the Co(CO)3(NO) adsorbate on the Si termination of CoSi2(111) with an existing CH3 adlayer (5.4 CH3 nm⁻²) (slab cell with a surface area of 1.12 nm²) was studied in rev-vdW-DF2 (remark: this method missed its lab check on clean surfaces; the surface itself rearranges), where its Ead (negative = bound) equals -1.01 eV. The C–B complex (C_N–B_Al) in AlN (charge +2, spin 1/2, about Cs symmetry, nucleus: N with 4 Al at 1.86 to 1.93 Å, 3.32 Å from the atom with the most spin, mean of 2 alike) was studied in r²SCAN on HSE06 geometries, where its net unpaired spin inside the atomic Voronoi polyhedron equals 0.025 electrons. Within LAK on r²SCAN geometries, an O atom (bonded to 2 In and 2 Zn; 3.89 Å from the defect) at an O vacancy holding two H (charge +2; as one H on metal and a hydroxyl; the missing O was bonded to 1 In and 3 Zn; nearest metals Zn at 1.7 Å, In at 1.9 Å, Zn at 2.2 Å, Zn at 2.7 Å and In at 3.3 Å) in In-Zn-O in the amorphous phase (In:Zn at. ratio 1:2) (remark: such values missed their lab check; a learned potential made the glass) is found to have a NQCC C_Q for ¹⁷O of -2.94 MHz. Within HSE06 on r²SCAN geometries, an O atom (bonded to 3 Ga at 1.82 to 1.95 Å) (the lower in coupling of 2 such) in Ga2O3 (amorphous) (melt-quench model no. 8, without defects) (remark: such values missed their lab check; a learned potential made the glass) is found to have a NQCC C_Q for ¹⁷O of 4.92 MHz. Within PBEsol, the band of the bend of OH bonded to Hf and Si (one mode per cell) at the reacting site before the step O-H* + O-HfBr3* → (O)2HfBr2* + HBr (earlier: HfBr4 binds at O-H and loses Br as HBr) on amorphous SiO2 with 4.1 OH per nm² (1.5 nm² cell) (remark: not checked against measurements; one small patch, and a learned potential made the glass) is found to have an IR intensity per cell from the dynamic dipole normal to the surface of 93 km/mol. Within r²SCAN+rVV10, antipolar orthorhombic Pbca Hf0.5Zr0.5O2 with an yttrium cation fraction of 12.5% and a compensating oxygen-vacancy concentration of 3.12% of O sites (Hf14Zr14Y4O62 SQS supercell, one configuration, matched to the polar phase's (001) plane at -2% biaxial strain, own lowest-energy orientation) is found to have an ECN(O) of 3.4 and a mean interatomic distance from O to its bonded neighbors of 2.140 Å. Within ωB97M-V/C-PCM//B3LYP-D4, scission of the Hf–O linkage in Hf(OH)3–OY(OH)2(H2O) (cluster representing doped or mixed HfO2) by the OH⁻ anion in water (3 more waters included explicitly, 1 mol dm⁻³ etchant, proceeds by hydrolysis) (remark: this method missed its lab check; the change with temperature is unreliable; the metal has fewer neighbors than in many solids, so may react far more easily than its film; the metal may hold too few waters; ωB97M-V's barriers on metals are below measured ones; forms with a further bridge, which can be much lower, were left out) is found to have a common logarithm of the transition-state theory (TST) rate per bond per second in 1 molar etchant at 80 °C of 3.3. Within TASK on r²SCAN+rVV10 geometries, a w-Al0.67Sc0.33N(0001) capacitor (Mo(110) electrodes, shorted, V = 0) (8 cation planes thick, ordered alloy with zigzag chains of the rarer cation, bcc Mo strained to fit the film, abrupt single-domain model, with 1/3 H added for each outermost cation at its top interface, polarized toward the top interface) (remark: the same calculation in HSE06 missed its lab check) is found to have an n-type Schottky barrier with polarisation pointing away from the interface of 1.42 eV, an electron barrier height for polarization directed toward the interface of 1.74 eV, a hole barrier height for polarization directed away from the interface of 2.58 eV and a hole barrier Φh at the interface with positive bound polarization charge of 2.26 eV. Within r²SCAN, a free-standing 1.47 nm thick (100) film of Cu3Al [Pmmn] (with the a axis shorter than b, 7 atomic layers) (remark: this method missed its lab check on elements' work functions) is found to have a work function of 4.87 eV. The reaction Si-H* + Ti(NMe2)4 → Si-NMe2* + TiH(NMe2)3 (ligand's swap with surface hydrogen) on H/Si(100)-(2×1) with one H at each end of every dimer (A_cell = 1.18 nm²) was studied in RPBE//r²SCAN+rVV10 (remark: not checked against measurements), where its ΔE_ads of the pre-reaction complex (negative when bound) equals 0.45 eV, its ΔE from infinitely separated reactants to infinitely separated products equals 0.74 eV, its relative energy of the adsorbed product state before desorption (separated reactants = 0) equals 1.93 eV and its ΔE_des (gaseous product) equals -1.19 eV. Within HSE06 on r²SCAN geometries, an O atom (bonded to 2 Ga and 1 Zn at 1.81 to 2.02 Å) in amorphous mixed oxide of indium, gallium and zinc in the atomic proportions 3:2:1 (melt-quench model no. 4, without defects) (remark: such values missed their lab check; a learned potential made the glass) is found to have a NQCC C_Q for ¹⁷O of 5.55 MHz. carbon-doped AlP (F-43m) with a dopant concentration of 7.6×10²⁰ atoms/cm³ (3.12% of the phosphorus replaced) (neutral dopants on a regular lattice, r2SCAN cell of the dopant-free crystal, SOC off) was studied in TASK on r²SCAN geometries (remark: not checked against measurements), where its valence-band shift ΔEv relative to the undoped crystal, aligned at the host cores equals 0.086 eV, its Bloch character retained by the valence band edge equals 99 %, its C contribution to the valence band maximum equals 2.4 %, its conduction-band shift ΔEc relative to the undoped crystal, aligned at the host cores equals 0.072 eV, its remaining spectral weight at the bottom of the conduction band equals 99 % and its C character of the CBM equals 0.7 %. Within r²SCAN molecular dynamics, the recoil ejection of TiO from the surface of initially bare TiN(100), then modified (N replaced by 2 O: 8.4 per nm²) (kick along the outward normal to the group TiO as a whole with ligands that it shared with its neighbours, which has 3 Ti-O and 1 O-Ti bonds to the surface and whose Ti lies 0.61 Å below the highest atom, 0.71 nm² cell at 0 K) (remark: not checked against measurements; the threshold for a recoil of one of its atoms alone could be quite different) is found to have a minimum recoil kinetic energy needed to escape the surface of 13.5 eV and a threshold recoil energy divided by the unrelaxed removal energy of 1.02. the gas-phase insertion Ni(tmeda)Cl2 + SiF2 → Ni(SiClF2)(tmeda)Cl (tmeda: tetramethylethylenediamine) was studied in ωB97X-D3(BJ), where its Hirshfeld charge on Ni in the product equals -0.03 e and its Hirshfeld charge on Si in the product equals 0.32 e. the aqueous acid hydrolysis with H3O⁺ of the Sc–O bond of Sc(OH)2(H2O)–OSi(OH)3 (cluster model of Sc silicate) (3 more waters included explicitly, 1 mol dm⁻³ etchant, proceeds by hydrolysis) was studied in PBE0-D3(BJ)/SMD//B3LYP-D4 (remark: this method missed its lab check; the metal has fewer neighbors than in many solids, so may react far more easily than its film; the metal may hold too few waters; ωB97M-V's barriers on metals are below measured ones; forms with a further bridge, which can be much lower, were left out), where its Gibbs free energy of activation ΔG‡ at 25 °C for the greatest climb from the reactants or any previously reached minimum equals 48.1 kJ mol⁻¹ and its common logarithm of the transition-state theory (TST) rate per bond per second in 1 molar etchant at 25 °C equals 4.4. Within PBEsol, the band of the antisymmetric C-H stretch of CH3 bonded to C (one mode per cell) at the reacting site before the step Et* → CH2=CH2* + H* (earlier: Et is adsorbed alone) on bare Mo(110) (1.1 nm² cell) (remark: not checked against measurements) is found to have an IR intensity per cell from the dynamic dipole normal to the surface of 0.0 km/mol. a free-standing α-PbO2-type (Pbcn) TiO2(100) slab with 6 cation layers (indexed with a = 4.5 Å, b = 5.5 Å, c = 4.9 Å, coverage of 1 H2O per 27 Å² on each surface) was studied in r²SCAN+rVV10 (remark: not checked against measurements; sensitive to the arrangement of H), where its magnitude of the vacuum-level step across the film equals 0.00 eV and its IE shift vs. bare film (from bulk Ev, avg. of both faces) equals -0.75 eV. The H–H complex (H_i–H_i) in rhombohedral perovskite LaAlO3 (net charge +2 e) was studied in r²SCAN, where its 2-atom average of the O net atomic charge (Bader) at 3.4 Å from the defect center equals -1.56 e. Within PBEsol on rescaled r²SCAN geometries, a free-standing 0.47 nm thick (111) film of Al3Sc [Pm-3m] (2 atomic layers, 300 K, current along [10-1]) (remark: not checked against measurements) is found to have a Sharvin conductance per width GSh/W at a Fermi-level offset of +0.2 eV of 5.11 G₀/nm. Within LDA, wurtzite ZnO with Cd on 8.33% of the cation sites ((0001) film at -3% biaxial strain, one quasi-random Zn44Cd4O48 cell) (remark: not checked against measurements; the gap is narrow, which makes responses unsure) is found to have a clamped static relative permittivity perpendicular to the c axis of 9.67 and a κ33 (static, fixed strain) of 10.08. Within harmonic transition-state theory on RPBE//rev-vdW-DF2, the reaction CH3CH2I* → CH3CHI* + H* on Ru(0001) precovered with 9.8 CO per nm² (1.02 nm² cell) (remark: further bonds break past the saddle; the reactant is unbound in this method, so this means little) is found to have a log10(k1/s⁻¹), forward step, T = 200 °C of -5.0, a log10(k1/s⁻¹), forward step, T = 300 °C of -2.1 and a log10(k1/s⁻¹), forward step, T = 400 °C of 0.0. An O atom (bonded to 3 In and 1 Zn; 3.28 Å from the defect) at an O vacancy holding one H (charge +1; as H on metal; the missing O was bonded to 2 In and 2 Zn; nearest metals Zn at 1.8 Å, In at 2.2 Å, In at 2.2 Å, Zn at 2.9 Å and Zn at 3.5 Å) in amorphous mixed oxide of indium, gallium and zinc in the atomic proportions 5:1:3 was studied in HSE06 on r²SCAN geometries (remark: such values missed their lab check; a learned potential made the glass), where its NQCC C_Q for ¹⁷O equals 3.20 MHz. The Si–Ag complex (Si_Zn–Ag_Zn) in ZnO (charge +2, spin 1/2, about C1 symmetry, nucleus: O with 3 Zn at 1.95 to 1.98 Å and 1 Ag at 2.06 Å, 2.06 Å from the atom with the most spin) was studied in PBEsol on HSE06 geometries, where its ¹⁷O A_iso equals -9.89 MHz, its A_dip(¹⁷O) (A∥ = A_iso + 2A_dip) equals -21.0 MHz, its nuclear quadrupole coupling constant of ¹⁷O equals -1.91 MHz and its net unpaired spin inside the atomic Voronoi polyhedron equals 0.131 electrons. Within HSE06 on r²SCAN+rVV10 geometries, polar orthorhombic (Pca21) HfO2 with La on 6.25% of the cation sites and compensating vacancies on 1.56% of the O sites (clamped to the polar phase's (111) plane at +3% biaxial strain, in its own lowest orientation, one quasi-random Hf30La2O63 cell) (remark: not checked against measurements) is found to have a calculated band gap Eg (counting any defect levels) of 5.14 eV.